First-principles data

compound; system; method; remark; In···O separation of the attacked centre and the leaving atom [angstrom]; distance of the molecule's nitrogen atom from the attacked indium atom [angstrom]; distance of the transferred hydrogen atom from the molecule's nitrogen atom [angstrom]; internuclear distance r from the migrating H to the leaving-group O [angstrom]
amorphous In2O3; reaction In-O + NH3 → In-NH2 + H-O of one molecule with one In-O bond, at one 2.1 Å bond picked for a low transition state, with the attacked In bonded to 5 O, and the leaving O to 4 In at angles of 109°, 122° and 123° to the bond, in the product; r2SCAN+rVV10; "a learned potential made the glass; other bonds change too"; 2.60; 2.31; 1.50; 1.00